Task: estimate the vdW-DF2 result for PH3 adsorbed on bare Nb(110) (coverage 0.81 per nm², intact) (remark: partly dissociated, with a bond stretched by over 18%; at best metastable, as a reacted form is lower in r2SCAN+rVV10).
Answer: shortest bond length between an P atom of the adsorbate and an Nb atom of the surface 2.54 Å